{"formula": "Cu3VSe2S2", "sg": "Cmm2", "xc": "r²SCAN+SOC", "remark": "The undoped crystal's own electrons and holes change the coefficient by 10 μV/K or more up to 10¹⁸ per cm³ at 900 K, and the second set's often at heavier doping and lower temperature too. Those values hang on the gap, and on giving electrons and holes the same relaxation time. r2SCAN usually makes a gap too narrow. HSE06 gives these bands a gap of 1.77 eV", "S (undoped, τ ∝ 1/DOS, 600 K) [uV/K]": 817, "S (undoped, τ ∝ 1/DOS, 900 K) [uV/K]": 572}